[DFT (LDA)] tetragonal SnCdHg2S4 (I-4) (remark: doubtful: the cell and its end members may not have kept one structure): energy of mixing from SnHg3S4 and SnCd3S4 in the I-42m structure = 1.134 meV/atom